First-principles data

compound	system	theory	remark	Mg 2p3/2 BE (vs. E_vac of the adsorbate-free surface, one-point calibration to experiment) [eV]
bare MgO(100)	surface Mg atom (bonded to 5 O, and to I of the adsorbate; level with the adsorbate-free surface's top heavy atom; one of 2 alike) beside intact adsorbed SiH2I2, coverage 0.71 per nm²	r2SCAN ΔSCF on r2SCAN+rVV10 geometries	its lab check passed, but had no case like this; its calibration, in a metal, may not carry over	53.85
hydroxylated (001) face of monoclinic-phase HfO2 bearing 7.6 bridging OH groups per square nanometer	Mg atom (in C5H5Mg; bonded to 5 C, and to 3 O of the surface) of the adsorbed product of the step O-H* + MgCp2 → O-Mg(C5H5)* + CpH, adsorbed at an areal density of 0.95/nm²	r2SCAN ΔSCF on r2SCAN+rVV10 geometries	its lab check passed, but had no case like this; its calibration, in a metal, may not carry over; the product may have lower forms	54.97